Relaxed structures from a DFT study of randomly placed Ti atoms on Ta sites in Ta (Im-3m); 12.0 per 100 lattice sites

They can include metastable forms, forms that only their symmetry keeps from distorting, and reference structures, such as a clean host or a free molecule. Many lattices were held, and may come from another functional. Learned potentials proposed many of the starting structures, and made any amorphous part.

A periodic cell (176 Ta and 24 Ti atoms), relaxed in PBEsol with the lattice free:
200
Lattice="-3.2683 -6.539 -13.0718 3.2629 -13.0716 6.5341 -14.673 -1.635 4.8934" pbc="T T T"
Ta -4.9 -8.174 -11.459
Ta -6.519 -9.807 -9.805
Ta -3.26 -9.817 -9.815
Ta -6.52 -6.538 -9.813
Ta -3.27 -6.549 -9.815
Ti -1.641 -14.72 -8.182
Ta -4.897 -11.469 -8.171
Ta -8.156 -11.446 -8.173
Ta -1.634 -11.438 -8.176
Ta -14.671 -8.181 -8.187
Ta -11.436 -8.178 -8.187
Ta -8.164 -8.172 -8.183
Ta -4.876 -8.169 -8.166
Ti -1.636 -8.185 -8.17
Ta -4.885 -4.898 -8.166
Ta -9.81 -13.074 -6.564
Ta -6.553 -16.344 -6.536
Ta -3.25 -16.349 -6.532
Ti -13.054 -13.08 -6.547
Ta -6.533 -13.073 -6.535
Ta -3.244 -13.07 -6.536
Ta -16.307 -9.792 -6.531
Ta -13.032 -9.829 -6.545
Ti -9.793 -9.802 -6.546
Ta -6.54 -9.809 -6.544
Ta -3.26 -9.817 -6.538
Ta -9.79 -6.557 -6.541
Ta -13.074 -6.536 -6.541
Ta -6.524 -6.54 -6.544
Ta -3.245 -6.543 -6.519
Ta -8.164 -17.979 -4.909
Ta -4.911 -17.976 -4.91
Ta -1.609 -17.975 -4.907
Ta -14.663 -14.715 -4.907
Ta -11.423 -14.713 -4.907
Ta -8.162 -14.697 -4.91
Ta -4.893 -14.705 -4.927
Ta -1.632 -14.711 -4.928
Ta -8.16 -11.451 -4.908
Ta -14.681 -11.441 -4.915
Ta -11.422 -11.444 -4.904
Ta -4.885 -11.445 -4.908
Ta -1.633 -11.434 -4.907
Ta -14.667 -8.181 -4.898
Ta -11.432 -8.172 -4.907
Ta -8.157 -8.166 -4.903
Ta -4.895 -8.175 -4.909
Ta -1.609 -8.193 -4.919
Ta -8.149 -4.904 -4.907
Ta -4.893 -4.895 -4.906
Ta -1.64 -4.898 -4.895
Ta -9.809 -19.586 -3.292
Ta -6.528 -19.607 -3.274
Ta -13.033 -16.373 -3.284
Ti -9.786 -16.339 -3.27
Ta -6.543 -16.336 -3.28
Ta -3.257 -16.344 -3.282
Ta -0.006 -16.314 -3.266
Ta -13.046 -13.067 -3.301
Ta -9.792 -13.095 -3.272
Ta -6.525 -13.075 -3.276
Ta -3.235 -13.079 -3.281
Ti 0.004 -13.071 -3.273
Ta -13.064 -9.812 -3.269
Ta -9.789 -9.805 -3.291
Ta -6.521 -9.809 -3.278
Ta -3.256 -9.782 -3.272
Ta -0.012 -9.838 -3.269
Ta -16.319 -6.54 -3.294
Ta -13.05 -6.536 -3.278
Ta -9.79 -6.52 -3.275
Ta -6.506 -6.543 -3.271
Ti -3.248 -6.548 -3.27
Ta -6.538 -3.251 -3.269
Ta -3.262 -3.292 -3.267
Ti -14.649 -14.715 -1.653
Ta -14.676 -11.468 -1.655
Ta -11.418 -11.443 -1.66
Ta -14.671 -17.966 -1.637
Ta -11.421 -17.975 -1.643
Ta -8.16 -17.985 -1.637
Ta -4.899 -17.978 -1.64
Ta -11.45 -14.71 -1.644
Ta -8.154 -14.701 -1.632
Ta -4.888 -14.705 -1.634
Ta -1.632 -14.705 -1.625
Ta -8.16 -11.438 -1.64
Ta -4.883 -11.436 -1.634
Ta -1.634 -11.43 -1.631
Ta -11.433 -8.167 -1.644
Ta -8.158 -8.172 -1.635
Ta -4.897 -8.172 -1.637
Ta -1.594 -8.188 -1.637
Ti -14.682 -8.149 -1.647
Ta -14.678 -4.928 -1.638
Ta -11.419 -4.909 -1.635
Ta -8.147 -4.903 -1.628
Ta -4.897 -4.904 -1.636
Ta -1.626 -4.887 -1.637
Ti -1.639 -1.647 -1.64
Ti -13.043 -19.601 -0.006
Ta -13.039 -16.374 -0.007
Ta -9.793 -16.333 -0.016
Ta -6.532 -16.339 0.01
Ta -3.263 -16.339 -0.008
Ta 0.007 -16.322 -0.002
Ta -9.797 -13.073 -0.001
Ta -6.526 -13.07 -0.005
Ta -3.238 -13.072 0.011
Ti 0.004 -13.064 0.011
Ta -13.043 -13.04 -0.001
Ti -13.054 -9.825 0.002
Ta -9.815 -9.809 -0.004
Ta -6.524 -9.803 -0.009
Ta -3.257 -9.784 -0.003
Ta 0.01 -9.825 0.014
Ta -13.049 -6.554 0
Ta -9.792 -6.541 0.007
Ta -6.506 -6.54 0.012
Ti -3.253 -6.538 -0.003
Ta -0.014 -6.533 0.011
Ta -9.788 -3.253 -0.029
Ta -6.523 -3.27 -0.006
Ta -3.257 -3.293 0.001
Ta 0.014 -3.268 0.001
Ta 0.001 -0.005 0.001
Ta -11.412 -17.97 1.632
Ta -8.161 -17.982 1.622
Ta -11.443 -14.699 1.627
Ta -8.152 -14.698 1.627
Ta -4.888 -14.704 1.629
Ta -1.626 -14.714 1.636
Ta -11.41 -11.441 1.644
Ta -8.155 -11.431 1.637
Ta -4.898 -11.434 1.633
Ta -1.629 -11.424 1.637
Ta 1.63 -11.434 1.644
Ta -14.704 -8.159 1.617
Ta -11.413 -8.175 1.625
Ta -8.158 -8.177 1.624
Ta -4.893 -8.184 1.631
Ta -14.666 -4.913 1.631
Ta -11.423 -4.901 1.623
Ta -8.155 -4.897 1.624
Ta -4.894 -4.896 1.633
Ta -1.63 -4.909 1.636
Ta -8.157 -1.64 1.631
Ta -4.899 -1.64 1.629
Ta 1.629 -14.707 1.66
Ta -1.629 -8.178 1.66
Ti -13.069 -9.813 3.25
Ta -3.282 -6.531 3.248
Ta -13.04 -16.339 3.265
Ta -9.777 -16.335 3.265
Ti -6.528 -16.341 3.266
Ta -13.042 -13.052 3.26
Ta -9.791 -13.079 3.255
Ta -6.513 -13.088 3.281
Ti -3.254 -13.066 3.275
Ta -0.016 -13.054 3.257
Ta -9.8 -9.777 3.257
Ta -6.522 -9.782 3.281
Ta -3.264 -9.829 3.27
Ta 0.011 -9.807 3.267
Ta -13.035 -6.565 3.259
Ti -9.79 -6.546 3.26
Ti -6.525 -6.536 3.26
Ta 0.014 -6.53 3.265
Ta -9.785 -3.294 3.26
Ta -6.524 -3.29 3.284
Ta -13.063 -3.248 3.259
Ta -11.429 -14.684 4.904
Ta -8.156 -14.702 4.896
Ta -4.892 -14.707 4.903
Ta -1.612 -14.72 4.904
Ti -11.393 -11.429 4.916
Ta -8.178 -11.424 4.883
Ta -4.892 -11.436 4.893
Ta -1.628 -11.415 4.908
Ta 1.653 -11.431 4.898
Ta -11.412 -8.194 4.9
Ta -8.165 -8.168 4.886
Ta -4.872 -8.169 4.892
Ti -1.632 -8.174 4.899
Ta -11.422 -4.892 4.894
Ta -8.16 -4.907 4.887
Ta -9.791 -16.337 6.524
Ta -9.759 -13.08 6.548
Ti -6.526 -13.064 6.524
Ta -3.275 -13.069 6.514
Ta 0.005 -13.059 6.537
Ta -13.053 -9.803 6.544
Ta -9.75 -9.775 6.525
Ti -6.522 -9.803 6.518
Ta -13.02 -6.551 6.522
Ta -11.391 -11.433 8.127
Ta -11.406 -14.704 8.164
Ta -8.147 -14.714 8.165
Ta -8.15 -11.424 8.156
Ti -9.778 -13.068 9.791

A periodic cell (176 Ta and 24 Ti atoms), relaxed in PBEsol with the lattice free:
200
Lattice="-0.0138 -6.5352 -13.0469 -13.0392 -6.5387 3.2496 -6.5313 13.0826 -6.5362" pbc="T T T"
Ti -8.178 4.911 -17.951
Ta -16.32 0.02 -16.327
Ta -13.063 0.01 -16.325
Ta -13.077 3.277 -16.325
Ta -9.811 3.275 -16.305
Ta -6.524 3.277 -16.317
Ta -6.542 6.55 -16.296
Ta -17.97 -1.624 -14.699
Ta -14.681 -1.624 -14.695
Ta -11.422 -1.634 -14.706
Ta -8.169 -1.631 -14.683
Ta -4.913 -1.63 -14.683
Ta -17.957 1.633 -14.694
Ta -14.685 1.637 -14.692
Ta -11.43 1.639 -14.696
Ta -8.169 1.639 -14.693
Ta -4.915 1.635 -14.681
Ta -11.436 4.934 -14.7
Ta -8.171 4.909 -14.72
Ta -4.908 4.906 -14.684
Ta -16.318 -6.516 -13.065
Ta -13.062 -6.537 -13.056
Ta -3.301 -6.528 -13.051
Ti -16.316 -3.265 -13.064
Ta -13.071 -3.27 -13.062
Ta -16.317 -0.014 -13.061
Ta -13.059 0.003 -13.062
Ta -9.799 0.016 -13.056
Ta -6.535 0.001 -13.052
Ta -3.278 -0.006 -13.052
Ta -16.322 3.28 -13.08
Ta -13.041 3.282 -13.058
Ti -9.799 3.286 -13.06
Ta -6.552 3.294 -13.059
Ta -9.781 6.529 -13.062
Ti -6.546 6.548 -13.062
Ta -6.545 9.798 -13.057
Ta -9.791 -3.272 -13.044
Ta -6.538 -3.284 -13.049
Ta -3.282 -3.266 -13.044
Ta -14.685 -8.176 -11.434
Ta -11.422 -8.163 -11.438
Ta -8.163 -8.165 -11.42
Ta -4.893 -8.175 -11.418
Ta -14.681 -4.903 -11.413
Ta -11.419 -4.91 -11.434
Ta -8.17 -4.913 -11.426
Ta -4.899 -4.905 -11.406
Ta -1.648 -4.916 -11.415
Ta -14.686 -1.631 -11.407
Ta -11.429 -1.634 -11.432
Ta -8.163 -1.629 -11.435
Ta -4.902 -1.633 -11.41
Ta -1.646 -1.62 -11.4
Ta -17.94 1.644 -11.437
Ta -14.685 1.642 -11.433
Ta -11.426 1.637 -11.428
Ta -8.164 1.636 -11.424
Ta -4.894 1.641 -11.423
Ta -14.683 4.919 -11.418
Ta -11.431 4.919 -11.409
Ta -8.172 4.909 -11.416
Ta -4.888 4.905 -11.425
Ta -8.18 8.184 -11.429
Ta -13.038 -9.804 -9.793
Ti -9.788 -9.811 -9.79
Ta -13.05 -6.545 -9.8
Ta -9.79 -6.535 -9.789
Ta -6.536 -6.528 -9.813
Ta -3.273 -6.53 -9.787
Ta -16.322 -3.268 -9.826
Ta -13.034 -3.267 -9.804
Ti -9.791 -3.26 -9.794
Ti -6.548 -3.266 -9.812
Ta -3.28 -3.266 -9.792
Ta -16.332 0.013 -9.803
Ta -13.042 0.011 -9.797
Ta -9.792 -0.016 -9.791
Ta -6.542 -0.006 -9.782
Ta -3.28 0 -9.79
Ta -16.319 3.278 -9.808
Ta -13.052 3.271 -9.8
Ta -9.79 3.276 -9.813
Ta -6.533 3.277 -9.797
Ta -3.278 3.267 -9.781
Ta -6.54 6.547 -9.816
Ta -13.051 6.583 -9.806
Ta -9.79 6.555 -9.796
Ta -6.537 9.822 -9.802
Ta -11.421 -8.166 -8.16
Ta -8.153 -8.166 -8.162
Ti -14.686 -4.905 -8.172
Ta -11.441 -4.903 -8.164
Ta -8.141 -4.901 -8.156
Ti -4.901 -4.914 -8.152
Ta -1.667 -4.881 -8.157
Ti -14.687 -1.638 -8.178
Ta -11.44 -1.635 -8.164
Ti -4.902 -1.629 -8.157
Ti -1.646 -1.637 -8.153
Ta -17.945 1.647 -8.176
Ta -14.682 1.648 -8.172
Ta -8.165 1.642 -8.168
Ta -4.903 1.63 -8.163
Ta -11.417 1.658 -8.172
Ta -17.929 4.916 -8.181
Ti -14.679 4.935 -8.176
Ti -11.427 4.917 -8.191
Ta -8.172 4.905 -8.167
Ta -4.905 4.908 -8.164
Ta -11.428 8.169 -8.164
Ta -8.164 8.186 -8.172
Ta -4.907 8.18 -8.167
Ta -8.147 -1.637 -8.143
Ta -13.051 -9.808 -6.533
Ta -13.042 -6.536 -6.535
Ta -9.788 -6.528 -6.534
Ta -6.54 -6.537 -6.524
Ta -13.048 -3.266 -6.534
Ta -9.787 -3.268 -6.546
Ta -6.533 -3.262 -6.523
Ta -3.277 -3.263 -6.525
Ta -16.312 0.011 -6.544
Ta -13.046 0.011 -6.536
Ta -9.779 0.002 -6.542
Ti -6.537 0.014 -6.542
Ta -3.288 0.008 -6.525
Ta -16.306 3.275 -6.545
Ta -13.042 3.276 -6.542
Ta -9.791 3.277 -6.537
Ta -6.538 3.254 -6.516
Ta -3.271 3.268 -6.534
Ta -6.552 6.545 -6.531
Ta -16.31 6.572 -6.544
Ta -13.043 6.551 -6.541
Ti -9.779 6.563 -6.535
Ta -9.799 9.792 -6.546
Ta -6.527 9.814 -6.54
Ta -11.426 -8.168 -4.9
Ta -14.684 -4.914 -4.926
Ta -11.417 -4.897 -4.911
Ta -8.148 -4.882 -4.914
Ta -4.9 -4.897 -4.925
Ta -14.681 -1.633 -4.929
Ta -11.405 -1.632 -4.902
Ti -8.159 -1.636 -4.913
Ta -4.905 -1.631 -4.918
Ta -1.643 -1.631 -4.916
Ta -14.676 1.644 -4.913
Ta -11.405 1.649 -4.907
Ta -8.166 1.616 -4.903
Ta -4.902 1.63 -4.895
Ta -1.64 1.641 -4.895
Ta -17.94 4.919 -4.917
Ta -14.659 4.918 -4.932
Ti -11.419 4.905 -4.89
Ta -8.177 4.905 -4.906
Ta -4.901 4.908 -4.904
Ta -14.673 8.177 -4.917
Ta -11.428 8.172 -4.907
Ta -8.158 8.194 -4.9
Ta -4.906 8.178 -4.906
Ta -13.043 -6.525 -3.272
Ta -9.786 -6.502 -3.277
Ta -13.038 -3.269 -3.285
Ti -9.789 -3.289 -3.279
Ti -6.506 -3.281 -3.263
Ta -3.288 -3.262 -3.271
Ta -16.3 0.005 -3.284
Ta -13.042 0.004 -3.288
Ta -9.781 -0.011 -3.279
Ta -6.528 -0.003 -3.26
Ta -3.271 -0.002 -3.27
Ta -16.304 3.276 -3.271
Ta -13.052 3.266 -3.281
Ta -9.761 3.264 -3.278
Ti -6.532 3.269 -3.275
Ta -3.288 3.268 -3.272
Ta -9.782 6.544 -3.285
Ta -6.527 6.53 -3.273
Ta -8.162 -1.627 -1.651
Ta -14.669 1.634 -1.653
Ta -11.419 -4.896 -1.643
Ta -8.145 -4.916 -1.639
Ta -14.661 -1.633 -1.646
Ti -11.41 -1.618 -1.643
Ta -4.893 -1.632 -1.632
Ta -1.638 -1.63 -1.614
Ta -11.403 1.61 -1.643
Ta -8.164 1.62 -1.64
Ta -4.895 1.632 -1.645
Ta -1.632 1.637 -1.633
Ta -13.042 -6.533 -0.02
Ta -13.029 -3.272 -0.014
Ti -9.769 -3.283 0.001
Ta -6.54 -3.259 -0.026
Ta -9.752 -0.017 -0.009
Ti -6.524 -0.007 -0.005
Ta -11.414 -4.904 1.619
Ta -13.033 -6.532 3.246

A periodic cell (176 Ta and 24 Ti atoms), relaxed in PBEsol with the lattice free:
200
Lattice="0.0028 -6.5343 13.0686 -0.0036 -13.0707 -6.5352 16.2901 0.0021 0.0046" pbc="T T T"
Ta 0.006 -13.063 -6.519
Ta 1.621 -11.424 -4.928
Ta 4.904 -11.429 -4.906
Ti 8.141 -11.433 -4.918
Ta 11.383 -11.433 -4.901
Ta 14.665 -11.437 -4.911
Ti 0.002 -13.064 -3.28
Ta 3.239 -13.067 -3.291
Ta 6.516 -13.072 -3.261
Ta 9.772 -13.068 -3.262
Ta 13.046 -13.065 -3.274
Ta 0.001 -9.817 -3.273
Ta 3.254 -9.805 -3.27
Ta 6.517 -9.802 -3.264
Ta 9.772 -9.797 -3.266
Ta 13.034 -9.8 -3.287
Ta 0.005 -6.534 -3.264
Ta 1.621 -14.704 -1.63
Ta 4.882 -14.705 -1.627
Ta 8.151 -14.703 -1.616
Ta 11.408 -14.699 -1.634
Ta 14.657 -14.697 -1.634
Ta 1.63 -11.436 -1.628
Ta 4.883 -11.441 -1.636
Ta 8.147 -11.435 -1.645
Ta 11.41 -11.436 -1.632
Ta 14.655 -11.433 -1.634
Ta 1.629 -8.172 -1.636
Ta 4.881 -8.165 -1.637
Ta 8.146 -8.166 -1.635
Ta 11.407 -8.167 -1.636
Ta 14.661 -8.171 -1.619
Ta 1.624 -4.893 -1.644
Ta 4.885 -4.901 -1.632
Ta 8.146 -4.902 -1.638
Ta 11.403 -4.898 -1.636
Ta 14.661 -4.901 -1.63
Ta 16.265 -16.337 0.026
Ta 3.256 -13.074 0.006
Ta 6.519 -13.068 0.005
Ta 9.781 -13.073 0
Ta 13.029 -13.083 0.025
Ta 16.285 -13.063 -0.002
Ta 0.002 -9.803 0.003
Ta 3.256 -9.803 0.012
Ta 6.517 -9.806 0.004
Ta 9.773 -9.803 0.008
Ta 13.028 -9.801 0.008
Ta 0.001 -6.533 -0.002
Ta 3.248 -6.538 0.005
Ta 6.517 -6.538 0.004
Ta 9.782 -6.536 0.008
Ta 13.029 -6.531 0.014
Ta 0 -3.272 -0.004
Ta 3.259 -3.259 -0.009
Ta 6.509 -3.264 0.002
Ta 9.775 -3.261 0
Ta 13.035 -3.267 0
Ti 3.268 -0.003 0.003
Ta 1.624 -14.703 1.634
Ta 4.894 -14.701 1.64
Ti 8.164 -14.704 1.634
Ta 11.377 -14.721 1.648
Ta 14.661 -14.698 1.645
Ta 4.887 -11.445 1.644
Ta 11.405 -11.435 1.642
Ta 14.66 -11.422 1.635
Ta 4.883 -8.172 1.64
Ta 8.15 -8.166 1.644
Ti 14.66 -8.181 1.637
Ta 1.624 -4.898 1.638
Ta 4.883 -4.898 1.633
Ta 8.148 -4.9 1.637
Ta 11.404 -4.898 1.632
Ta 14.666 -4.899 1.636
Ta 1.624 -1.637 1.616
Ta 4.888 -1.634 1.637
Ta 8.142 -1.616 1.627
Ta 11.408 -1.622 1.631
Ta 14.663 -1.625 1.633
Ta 8.153 -11.459 1.652
Ta 1.621 -11.442 1.658
Ta 1.602 -8.17 1.656
Ta 11.424 -8.175 1.651
Ti 6.514 -16.356 3.275
Ta 9.766 -16.354 3.277
Ta 3.261 -16.328 3.267
Ta 13.047 -16.315 3.28
Ti 16.27 -16.335 3.257
Ta 3.265 -13.078 3.288
Ta 6.508 -13.076 3.276
Ta 9.807 -13.064 3.282
Ti 13.019 -13.072 3.276
Ta 16.272 -13.084 3.262
Ta 3.254 -9.808 3.267
Ta 6.518 -9.806 3.274
Ta 9.782 -9.806 3.271
Ta 13.039 -9.823 3.282
Ta 16.277 -9.801 3.282
Ta 3.256 -6.536 3.268
Ta 6.513 -6.538 3.275
Ta 9.792 -6.531 3.269
Ti 13.04 -6.51 3.283
Ta 16.268 -6.531 3.278
Ta 3.255 -3.264 3.269
Ta 6.521 -3.263 3.274
Ta 9.779 -3.265 3.272
Ta 13.032 -3.281 3.287
Ta 16.289 -3.253 3.271
Ti 1.625 -17.957 4.901
Ta 4.865 -17.973 4.898
Ta 11.399 -17.962 4.873
Ta 14.676 -17.968 4.902
Ta 8.149 -17.946 4.921
Ta 1.601 -14.708 4.903
Ta 4.904 -14.707 4.901
Ti 8.145 -14.709 4.908
Ta 11.388 -14.72 4.892
Ti 14.684 -14.696 4.917
Ta 8.149 -11.454 4.902
Ti 1.608 -11.437 4.881
Ta 4.877 -11.432 4.902
Ta 11.402 -11.414 4.905
Ta 14.685 -11.447 4.912
Ti 1.629 -8.169 4.903
Ta 4.862 -8.173 4.911
Ta 8.168 -8.17 4.913
Ti 11.398 -8.172 4.922
Ta 14.666 -8.173 4.902
Ta 1.622 -4.908 4.903
Ta 4.883 -4.902 4.908
Ta 8.152 -4.901 4.909
Ta 11.396 -4.913 4.924
Ta 14.668 -4.895 4.911
Ta 13.03 -19.578 6.521
Ta 3.265 -16.321 6.533
Ta 6.502 -16.339 6.514
Ta 9.805 -16.323 6.529
Ti 13.018 -16.34 6.53
Ta 16.279 -16.331 6.535
Ta 0.019 -13.071 6.539
Ti 3.258 -13.076 6.527
Ta 6.5 -13.068 6.536
Ti 9.799 -13.068 6.539
Ta 13.008 -13.075 6.52
Ta -0.001 -9.798 6.536
Ta 3.259 -9.813 6.548
Ta 6.506 -9.805 6.533
Ta 9.773 -9.824 6.541
Ta 13.05 -9.804 6.538
Ta 3.248 -6.532 6.543
Ta 6.52 -6.533 6.539
Ta 13.048 -6.521 6.527
Ta 16.282 -6.538 6.546
Ta 3.257 -3.269 6.542
Ta 9.795 -3.268 6.528
Ti 13.037 -3.261 6.53
Ta 9.769 -6.525 6.556
Ta 6.516 -3.273 6.55
Ta 14.67 -14.699 8.146
Ta 11.409 -8.159 8.147
Ta 1.626 -14.695 8.162
Ta 4.889 -14.708 8.167
Ta 8.138 -14.722 8.155
Ta 11.408 -14.703 8.171
Ti 1.612 -11.438 8.17
Ta 4.879 -11.434 8.166
Ta 8.137 -11.431 8.168
Ta 11.411 -11.437 8.169
Ta 14.688 -11.439 8.167
Ta 1.625 -8.174 8.16
Ta 4.882 -8.164 8.166
Ta 8.141 -8.172 8.163
Ta 14.661 -8.16 8.171
Ta 1.633 -4.902 8.187
Ta 4.874 -4.906 8.172
Ta 8.171 -4.886 8.161
Ti 11.412 -4.889 8.184
Ta 14.637 -4.901 8.181
Ta 3.26 -13.059 9.792
Ta 6.512 -13.072 9.794
Ta 9.774 -13.075 9.782
Ta 13.043 -13.069 9.797
Ta 0.006 -9.801 9.794
Ti 3.267 -9.801 9.797
Ta 6.493 -9.799 9.8
Ta 9.779 -9.786 9.798
Ta 13.041 -9.796 9.797
Ta 3.256 -6.548 9.805
Ta 6.53 -6.511 9.8
Ti 9.764 -6.525 9.808
Ta 13.029 -6.536 9.805
Ta 16.29 -6.52 9.791
Ti 1.614 -8.171 11.442
Ta 4.878 -8.164 11.427
Ta 8.139 -8.172 11.434
Ta 11.409 -8.159 11.435
Ta 14.685 -8.156 11.437
Ta 9.779 -6.532 13.038
Ta 6.494 -6.534 13.059
